Calculated properties

SG4 gives KVSe2 [P63/mmc] (remark: doubtful) an εs of 17. DFT-PBEsol predicts that rock-salt BaS (+0.8% (111) biaxial strain) has an εs of 15. Measurements on unstrained BaS (Fm-3m) find a static permittivity of 11.3. DFT-PBEsol predicts that the magnesium titanium oxide MgTiO3 [P4mm] has an εs of 15. Experiment gives MgTiO3 (R-3) a static permittivity of 17 (ceramic, at 1 MHz). DFT-PBEsol gives the strontium magnesium sulfide SrMgS2 [Pmmn] an εs of 15.